Formula & Symmetry & System & Method & Cell volume per atom [Å³ per atom] \\
\hline
Al1 Ga5 P6 & Cm & under biaxial strain of +1% in the (100) plane & GGA-PBE & 21.2 \\
Mg5ZnO6 & P31m & - & PET-MAD-S 1.6 (machine-learned potential) & 11.8 \\